Calculated properties

Task: estimate the r2SCAN meta-GGA result for a Ga atom (bonded to 4 O; 3.76 Å from the defect) at an O vacancy holding one H (charge +1; as H on metal; the missing O was bonded to 4 Ga; nearest metals Ga at 1.8 Å, Ga at 2.1 Å, Ga at 2.2 Å, Ga at 2.3 Å and Ga at 3.4 Å) in Ga₂O₃ with an amorphous structure (remark: not checked against measurements; a learned potential made the glass; without the cell's charged background, about 0.2 eV higher per unit of positive charge; with the core hole its sign may differ).
Answer: initial-state ΔBE(Ga 1s) vs. the Ga mean in the defect-free film -0.23 eV and initial-state Ga 1s core-level binding energy shift relative to the same atom in the defect-free structure 0.04 eV

Task: estimate the r2SCAN meta-GGA result for a Ga atom (bonded to 4 O and 1 H; to 4 O without the defect; 1.95 Å from the defect) at an O vacancy holding two H (charge 0; as two H on metals; the missing O was bonded to 3 In; nearest metals In at 2.1 Å, In at 2.1 Å, In at 2.1 Å, Ga at 3.2 Å and Zn at 3.7 Å) in amorphous In-Ga-Zn oxide (In:Ga:Zn = 1:2:1) (remark: not checked against measurements; a learned potential made the glass; with the core hole its sign may differ).
Answer: initial-state ΔBE(Ga 1s) vs. the Ga mean in the defect-free film 0.22 eV and initial-state Ga 1s core-level binding energy shift relative to the same atom in the defect-free structure 0.10 eV

Task: estimate the r2SCAN meta-GGA result for a Ga atom (bonded to 4 O; to 5 O without the defect; 3.21 Å from the defect) at interstitial H (charge -1; as a hydroxyl; nearest metals Ga at 2.6 Å, Zn at 2.6 Å, Ga at 2.7 Å, Zn at 2.7 Å and In at 3.0 Å) in amorphous InGaZnO4 (cooled at 270 K/ps) (remark: not checked against measurements; a learned potential made the glass; it may ionize in a larger cell; metals trap two of the electrons, and in HSE06 such forms are almost never as stable as charge +1; includes a lasting rearrangement of the glass; without the cell's charged background, about 0.2 eV higher per unit of positive charge; with the core hole its sign may differ).
Answer: initial-state ΔBE(Ga 1s) vs. the Ga mean in the defect-free film 0.46 eV and initial-state Ga 1s core-level binding energy shift relative to the same atom in the defect-free structure 0.41 eV

Task: estimate the r2SCAN meta-GGA result for a Ga atom (bonded to 6 O; 3.29 Å from the defect) at an O vacancy holding one H (charge +1; as H on metal; the missing O was bonded to 1 In and 2 Ga; nearest metals Ga at 1.8 Å, In at 2.0 Å, Ga at 2.7 Å, Ga at 3.0 Å and In at 3.2 Å) in amorphous In-Ga oxide (In:Ga = 1:1) (remark: not checked against measurements; a learned potential made the glass; without the cell's charged background, about 0.2 eV higher per unit of positive charge; with the core hole its sign may differ).
Answer: initial-state ΔBE(Ga 1s) vs. the Ga mean in the defect-free film -0.10 eV and initial-state Ga 1s core-level binding energy shift relative to the same atom in the defect-free structure -0.01 eV

Task: estimate the r2SCAN meta-GGA result for a Ga atom (neighbours O at 1.86, 1.90, 1.92, 2.03 and 2.05 Å; nearest metal Zn at 2.70 Å; 3.94 Å from the defect) at interstitial H (charge +1; as a hydroxyl; nearest metals Zn at 2.5 Å, In at 2.7 Å, In at 2.7 Å, In at 2.7 Å and Zn at 2.9 Å) in a-InGaZnO (In:Ga:Zn = 2:1:3) (remark: not checked against measurements; a learned potential made the glass; includes a lasting rearrangement of the glass; without the cell's charged background, about 0.2 eV higher per unit of positive charge; with the core hole its sign may differ).
Answer: initial-state ΔBE(Ga 1s) vs. the Ga mean in the defect-free film 0.14 eV and initial-state Ga 1s core-level binding energy shift relative to the same atom in the defect-free structure 0.23 eV

Q: What does r2SCAN meta-GGA give for a Ga atom (with a share of the trapped electrons; neighbours O at 1.87, 1.88 and 1.97 Å; nearest metal Ga at 2.47 Å; 1.71 Å from the defect) at an O vacancy (charge 0; the missing O was bonded to 3 Ga; nearest metals Ga at 1.4 Å, Ga at 1.7 Å, Ga at 2.1 Å, Ga at 3.5 Å and Ga at 3.5 Å) in amorphous In-Ga-Zn oxide (In:Ga:Zn = 1:3:2) (remark: not checked against measurements; a learned potential made the glass; with the core hole its sign may differ)?
A: The initial-state ΔBE(Ga 1s) vs. the Ga mean in the defect-free film is -0.12 eV and the initial-state Ga 1s core-level binding energy shift relative to the same atom in the defect-free structure is -0.20 eV.

Task: estimate the r2SCAN meta-GGA result for a Ga atom (bonded to 4 O; to 5 O without the defect; 2.54 Å from the defect) at an O vacancy holding one H (charge -1; as H on metal; the missing O was bonded to 2 In, 1 Ga and 1 Zn; nearest metals Zn at 1.9 Å, In at 2.0 Å, In at 2.5 Å, Ga at 2.6 Å and Zn at 3.2 Å) in amorphous In-Ga-Zn oxide (In:Ga:Zn = 2:1:2) (remark: not checked against measurements; a learned potential made the glass; metals trap two of the electrons, and in HSE06 such forms are almost never as stable as charge +1; without the cell's charged background, about 0.2 eV higher per unit of positive charge; with the core hole its sign may differ).
Answer: initial-state ΔBE(Ga 1s) vs. the Ga mean in the defect-free film -0.12 eV and initial-state Ga 1s core-level binding energy shift relative to the same atom in the defect-free structure 0.03 eV

Task: estimate the r2SCAN meta-GGA result for a Ga atom (bonded to 4 O; to 6 O without the defect; 2.07 Å from the defect) at an O vacancy (charge 0; the missing O was bonded to 2 In and 2 Ga; nearest metals In at 2.0 Å, In at 2.0 Å, Ga at 2.1 Å, Ga at 2.5 Å and Ga at 3.1 Å) in amorphous In-Ga-O with In:Ga = 1:5 (remark: not checked against measurements; a learned potential made the glass; with the core hole its sign may differ).
Answer: initial-state ΔBE(Ga 1s) vs. the Ga mean in the defect-free film 0.21 eV and initial-state Ga 1s core-level binding energy shift relative to the same atom in the defect-free structure 0.43 eV

Task: estimate the r2SCAN meta-GGA result for a Ga atom (bonded to 4 O; 3.39 Å from the defect) at an O vacancy (charge 0; the missing O was bonded to 2 In and 1 Zn; nearest metals In at 1.6 Å, In at 2.3 Å, Ga at 2.8 Å, Zn at 2.9 Å and Ga at 3.4 Å) in a-InGaZnO (In:Ga:Zn = 3:2:1) (remark: not checked against measurements; a learned potential made the glass; with the core hole its sign may differ).
Answer: initial-state ΔBE(Ga 1s) vs. the Ga mean in the defect-free film -0.32 eV and initial-state Ga 1s core-level binding energy shift relative to the same atom in the defect-free structure 0.34 eV

Task: estimate the r2SCAN meta-GGA result for a Ga atom (with a share of the trapped electrons; neighbours O at 1.91, 1.96 and 1.99 Å; nearest metal Ga at 2.80 Å; 1.75 Å from the defect) at an O vacancy (charge 0; the missing O was bonded to 2 Ga and 2 Zn; nearest metals Ga at 1.5 Å, Ga at 1.7 Å, Zn at 2.5 Å, Zn at 2.6 Å and Ga at 3.3 Å) in amorphous Ga-Zn-O with Ga:Zn = 5:1 (remark: not checked against measurements; a learned potential made the glass; with the core hole its sign may differ).
Answer: initial-state ΔBE(Ga 1s) vs. the Ga mean in the defect-free film 0.65 eV and initial-state Ga 1s core-level binding energy shift relative to the same atom in the defect-free structure 0.11 eV

Task: estimate the r2SCAN meta-GGA result for a Ga atom (bonded to 4 O; 2.46 Å from the defect) at interstitial H (charge -1; as a hydroxyl; nearest metals Ga at 2.4 Å, Ga at 2.4 Å, Ga at 2.5 Å, In at 2.7 Å and In at 2.9 Å) in a-InGaZnO (In:Ga:Zn = 1:4:1) (remark: not checked against measurements; a learned potential made the glass; metals trap two of the electrons, and in HSE06 such forms are almost never as stable as charge +1; includes a lasting rearrangement of the glass; without the cell's charged background, about 0.2 eV higher per unit of positive charge; with the core hole its sign may differ).
Answer: initial-state ΔBE(Ga 1s) vs. the Ga mean in the defect-free film 0.15 eV and initial-state Ga 1s core-level binding energy shift relative to the same atom in the defect-free structure -0.01 eV

Q: What does r2SCAN meta-GGA give for a Ga atom (bonded to 4 O; 3.34 Å from the defect) at an O vacancy (charge 0; the missing O was bonded to 2 Ga and 1 Zn; nearest metals Ga at 1.5 Å, Ga at 1.7 Å, Zn at 2.2 Å, Ga at 3.2 Å and Ga at 3.3 Å) in amorphous Ga-Zn-O with Ga:Zn = 2:1 (remark: not checked against measurements; a learned potential made the glass; with the core hole its sign may differ)?
A: The initial-state ΔBE(Ga 1s) vs. the Ga mean in the defect-free film is -0.14 eV and the initial-state Ga 1s core-level binding energy shift relative to the same atom in the defect-free structure is -0.09 eV.

Task: estimate the r2SCAN meta-GGA result for a Ga atom (bonded to 5 O; 3.70 Å from the defect) at interstitial H (charge -1; as H on metal; nearest metals In at 1.8 Å, In at 2.2 Å, Zn at 2.4 Å, In at 2.5 Å and In at 3.1 Å) in a-InGaZnO (In:Ga:Zn = 4:2:3) (remark: not checked against measurements; a learned potential made the glass; usually not the lowest form at this charge; without the cell's charged background, about 0.2 eV higher per unit of positive charge; with the core hole its sign may differ).
Answer: initial-state ΔBE(Ga 1s) vs. the Ga mean in the defect-free film 0.24 eV and initial-state Ga 1s core-level binding energy shift relative to the same atom in the defect-free structure -0.02 eV

Q: What does r2SCAN meta-GGA give for a Ga atom (bonded to 5 O; 3.01 Å from the defect) at interstitial H (charge -1; as H on metal; nearest metals Zn at 1.8 Å, In at 1.9 Å, Zn at 2.9 Å, Ga at 3.0 Å and Zn at 3.2 Å) in a-InGaZnO (In:Ga:Zn = 1:1:2) (remark: not checked against measurements; a learned potential made the glass; usually not the lowest form at this charge; without the cell's charged background, about 0.2 eV higher per unit of positive charge; with the core hole its sign may differ)?
A: The initial-state ΔBE(Ga 1s) vs. the Ga mean in the defect-free film is -0.20 eV and the initial-state Ga 1s core-level binding energy shift relative to the same atom in the defect-free structure is -0.09 eV.

Q: What does r2SCAN meta-GGA give for a Ga atom (bonded to 4 O; 2.74 Å from the defect) at an O vacancy holding one H (charge +1; as H on metal; the missing O was bonded to 1 In and 2 Ga; nearest metals In at 1.9 Å, Ga at 2.4 Å, Ga at 2.7 Å, Zn at 3.2 Å and Zn at 3.3 Å) in amorphous In-Ga-Zn oxide (In:Ga:Zn = 2:1:1) (remark: not checked against measurements; a learned potential made the glass; without the cell's charged background, about 0.2 eV higher per unit of positive charge; with the core hole its sign may differ)?
A: The initial-state ΔBE(Ga 1s) vs. the Ga mean in the defect-free film is -0.09 eV and the initial-state Ga 1s core-level binding energy shift relative to the same atom in the defect-free structure is 0.06 eV.

Q: What does r2SCAN meta-GGA give for a Ga atom (bonded to 4 O; 3.48 Å from the defect) at an O vacancy holding one H (charge -1; as H on metal; the missing O was bonded to 1 Ga and 2 Zn; nearest metals Zn at 2.0 Å, Zn at 2.0 Å, Ga at 2.1 Å, In at 2.6 Å and Ga at 3.3 Å) in a-InGaZnO (In:Ga:Zn = 5:1:3) (remark: not checked against measurements; a learned potential made the glass; metals trap two of the electrons, and in HSE06 such forms are almost never as stable as charge +1; without the cell's charged background, about 0.2 eV higher per unit of positive charge; with the core hole its sign may differ)?
A: The initial-state ΔBE(Ga 1s) vs. the Ga mean in the defect-free film is -0.12 eV and the initial-state Ga 1s core-level binding energy shift relative to the same atom in the defect-free structure is 0.07 eV.

Q: What does r2SCAN meta-GGA give for a Ga atom (bonded to 4 O; 3.40 Å from the defect) at interstitial H (charge +1; as a hydroxyl; nearest metals In at 2.7 Å, In at 2.8 Å, In at 2.9 Å, In at 2.9 Å and In at 3.0 Å) in a-InGaZnO (In:Ga:Zn = 2:3:1) (remark: not checked against measurements; a learned potential made the glass; without the cell's charged background, about 0.2 eV higher per unit of positive charge; with the core hole its sign may differ)?
A: The initial-state ΔBE(Ga 1s) vs. the Ga mean in the defect-free film is -0.05 eV and the initial-state Ga 1s core-level binding energy shift relative to the same atom in the defect-free structure is 0.12 eV.